DFT results

antifluorite Ir2P / r²SCAN (remark: not checked against measurements; the lattice has imaginary phonons at 295 K in one or more functionals) / share of the projected density of states at the Fermi level (Ir s orbitals) 6 % / share of the projected density of states at the Fermi level (Ir p orbitals) 8 % / share of the projected density of states at the Fermi level (Ir d orbitals) 69 % / share of the projected density of states at the Fermi level (P s orbitals) 3 % / share of the projected density of states at the Fermi level (P p orbitals) 14 % / share of the projected density of states at the Fermi level (P d orbitals) 1 %
Heusler Cu2ZrAl (space group Fm-3m) / r²SCAN (remark: not checked against measurements) / share of the projected density of states at the Fermi level (Zr s orbitals) 4 % / share of the projected density of states at the Fermi level (Zr p orbitals) 1 % / share of the projected density of states at the Fermi level (Zr d orbitals) 53 % / share of the projected density of states at the Fermi level (Al s orbitals) 1 % / share of the projected density of states at the Fermi level (Al p orbitals) 16 % / share of the projected density of states at the Fermi level (Cu s orbitals) 4 %
B2 RuAl / r²SCAN (remark: not checked against measurements) / share of the projected density of states at the Fermi level (Ru s orbitals) 1 % / share of the projected density of states at the Fermi level (Ru p orbitals) 2 % / share of the projected density of states at the Fermi level (Ru d orbitals) 86 % / share of the projected density of states at the Fermi level (Al s orbitals) 1 % / share of the projected density of states at the Fermi level (Al p orbitals) 10 % / share of the projected density of states at the Fermi level (Al d orbitals) 1 %
ZrCo2Si2 (space group I4/mmm) / r²SCAN (remark: not checked against measurements) / share of the projected density of states at the Fermi level (Si p orbitals) 11 % / share of the projected density of states at the Fermi level (Si d orbitals) 1 %
LuPdIn (space group P-62m) / r²SCAN (remark: not checked against measurements) / share of the projected density of states at the Fermi level (In s orbitals) 2 % / share of the projected density of states at the Fermi level (In p orbitals) 33 %
alpha-Ti (space group P63/mmc) / r²SCAN (remark: not checked against measurements; the lattice has imaginary phonons at 295 K in one or more functionals) / share of the projected density of states at the Fermi level (Ti s orbitals) 3 % / share of the projected density of states at the Fermi level (Ti p orbitals) 7 % / share of the projected density of states at the Fermi level (Ti d orbitals) 90 %
WRh3 (space group P63/mmc) / r²SCAN (remark: not checked against measurements) / share of the projected density of states at the Fermi level (W s orbitals) 1 % / share of the projected density of states at the Fermi level (W p orbitals) 1 % / share of the projected density of states at the Fermi level (W d orbitals) 13 % / share of the projected density of states at the Fermi level (Rh s orbitals) 2 % / share of the projected density of states at the Fermi level (Rh p orbitals) 2 % / share of the projected density of states at the Fermi level (Rh d orbitals) 82 %
Al6Re (space group Cmcm) / r²SCAN (remark: not checked against measurements) / share of the projected density of states at the Fermi level (Al s orbitals) 14 % / share of the projected density of states at the Fermi level (Al p orbitals) 55 % / share of the projected density of states at the Fermi level (Al d orbitals) 4 % / share of the projected density of states at the Fermi level (Re s orbitals) 1 % / share of the projected density of states at the Fermi level (Re p orbitals) 1 % / share of the projected density of states at the Fermi level (Re d orbitals) 25 %
ε-Cu3Sn (space group Pmmn), a < b setting / r²SCAN (remark: not checked against measurements) / share of the projected density of states at the Fermi level (Cu s orbitals) 13 % / share of the projected density of states at the Fermi level (Cu p orbitals) 12 % / share of the projected density of states at the Fermi level (Cu d orbitals) 29 % / share of the projected density of states at the Fermi level (Sn s orbitals) 6 % / share of the projected density of states at the Fermi level (Sn p orbitals) 40 %
FeB-type TiSi / r²SCAN (remark: not checked against measurements) / share of the projected density of states at the Fermi level (Ti s orbitals) 1 % / share of the projected density of states at the Fermi level (Ti p orbitals) 2 % / share of the projected density of states at the Fermi level (Ti d orbitals) 85 % / share of the projected density of states at the Fermi level (Si s orbitals) 1 % / share of the projected density of states at the Fermi level (Si p orbitals) 9 % / share of the projected density of states at the Fermi level (Si d orbitals) 3 %
cuprostibite (Cu2Sb) / r²SCAN (remark: not checked against measurements) / share of the projected density of states at the Fermi level (Cu s orbitals) 6 % / share of the projected density of states at the Fermi level (Cu p orbitals) 9 % / share of the projected density of states at the Fermi level (Cu d orbitals) 27 % / share of the projected density of states at the Fermi level (Sb s orbitals) 3 % / share of the projected density of states at the Fermi level (Sb p orbitals) 55 %
Li2RhGa (space group F-43m) / r²SCAN (remark: not checked against measurements) / share of the projected density of states at the Fermi level (Li s orbitals) 6 % / share of the projected density of states at the Fermi level (Li p orbitals) 3 % / share of the projected density of states at the Fermi level (Rh s orbitals) 7 % / share of the projected density of states at the Fermi level (Rh p orbitals) 2 % / share of the projected density of states at the Fermi level (Rh d orbitals) 38 % / share of the projected density of states at the Fermi level (Ga s orbitals) 4 %
CaNi2P2 (space group I4/mmm) / r²SCAN (remark: not checked against measurements) / share of the projected density of states at the Fermi level (Ca p orbitals) 1 % / share of the projected density of states at the Fermi level (Ca d orbitals) 6 % / share of the projected density of states at the Fermi level (Ni s orbitals) 2 % / share of the projected density of states at the Fermi level (Ni p orbitals) 4 % / share of the projected density of states at the Fermi level (Ni d orbitals) 54 % / share of the projected density of states at the Fermi level (P s orbitals) 3 %
YNi4Si (space group Cmmm), a < b setting / r²SCAN (remark: not checked against measurements) / share of the projected density of states at the Fermi level (Y s orbitals) 2 % / share of the projected density of states at the Fermi level (Y p orbitals) 1 % / share of the projected density of states at the Fermi level (Y d orbitals) 12 % / share of the projected density of states at the Fermi level (Ni s orbitals) 7 % / share of the projected density of states at the Fermi level (Ni p orbitals) 5 % / share of the projected density of states at the Fermi level (Ni d orbitals) 61 %